First-principles data

amorphous In-Ga-Zn oxide (In:Ga:Zn = 3:1:2), O atom (bonded to 1 In and 2 Ga; 2.21 Å from the defect) at interstitial H (charge -1; as a hydroxyl; nearest metals In at 2.6 Å, In at 2.6 Å, Ga at 2.7 Å, Zn at 2.8 Å and In at 3.1 Å); LAK on r2SCAN geometries (remark: such values missed their lab check; a learned potential made the glass; it may ionize in a larger cell; metals trap two of the electrons, and in HSE06 such forms are almost never as stable as charge +1); quadrupole coupling C_Q of ¹⁷O 5.53 MHz
capture of a free electron by vapor-phase CuCl(PH3) with dissociation to CuCl⁻ + PH3; CCSD(T)//ωB97X-D3(BJ) (remark: not checked against measurements); thermochemical threshold energy at 0 K 0.52 eV
capture of a free electron by vapor-phase BCl(OH) with dissociation to BCl⁻ + OH; r2SCAN-D4//ωB97X-D3(BJ) (remark: not checked against measurements); thermochemical threshold energy at 0 K 4.72 eV
HfCl4 adsorbed on β-Si3N4(0001) with 6.0 F and 6.0 NH per nm², coverage 0.67 per nm², intact; rev-vdW-DF2//r2SCAN+rVV10 (remark: not checked against measurements); adsorption energy (negative if bound) -0.49 eV